{"compound": "Ti2CN", "space_group": "P4/mmm", "system": "+0.8% strain applied along the [100] axis", "method": "PET-MAD-S 1.6 (machine-learned potential)", "lowest zone-centre optic mode frequency (negative when imaginary) [cm⁻¹]": 250.1}
{"compound": "SnSrNa2O4", "space_group": "P-6m2", "method": "MACE-MPA-0 (machine-learned potential)", "elastic stiffness coefficient c44 [GPa]": 40.74, "ν_H": 0.374}
{"compound": "Zn2CdO3", "space_group": "Imm2", "system": "(100) biaxial strain, ε_∥ = +1.5%, ε_⊥ = 0", "method": "DFT-PBE", "mean in-plane stress (negative in compression) [GPa]": 3.733}
{"compound": "CuAgAs2S2", "space_group": "Pmn21", "method": "PET-OMat-S (machine-learned potential)", "formation energy [eV per atom]": -0.12}
{"compound": "HfO2", "space_group": "Pnma", "system": "using the TiO2 cell parameters", "method": "GLLB-SC", "remark": "doubtful", "hole eff. mass (directional harmonic avg.) [m₀]": 3.166}
{"compound": "KCdSb", "space_group": "P63mc", "method": "DFT-PBEsol", "D_calc [g/cm^3]": 3.943, "mean nearest-neighbour distance [angstrom]": 3.020, "lattice constant a [angstrom]": 4.795, "lattice parameter c [angstrom]": 11.56, "mean distance d_avg of the 3 nearest atoms from the Cd site [angstrom]": 2.782}
{"compound": "Al4NiRu", "space_group": "R-3m", "system": "using the RuNiSi4 cell parameters", "method": "SCAN", "N(E) within ~0.2 eV of E_F [states/eV per atom]": 0.490}
{"compound": "ScAuO2", "space_group": "P63/mmc", "system": "under biaxial strain of +1.5% in the (0001) plane", "method": "DFT-PBEsol", "average volume per atom [Å³/atom]": 13.8}
{"compound": "Fe2BiTiO6", "space_group": "R3", "method": "DFT-PBEsol", "remark": "doubtful: it includes the strain energy of another functional's geometry", "formation energy [eV per atom]": -1.73}
{"compound": "Hg2PCl", "space_group": "P3m1", "system": "on the lattice of Cd2PCl", "method": "DFT-PBEsol", "mean nearest-neighbour distance [angstrom]": 2.528, "Hg-site bond distance averaged over the first neighbor shell [angstrom]": 2.604}
{"compound": "GeSb2SeTe3", "system": "sheet", "method": "DFT-PBE", "hole eff. mass (directional harmonic avg.) [m₀]": 0.736}
{"compound": "LaHfCoAu", "space_group": "Amm2", "method": "PET-OMat-S (machine-learned potential)", "lowest zone-centre optic mode frequency (negative when imaginary) [cm⁻¹]": 13.65}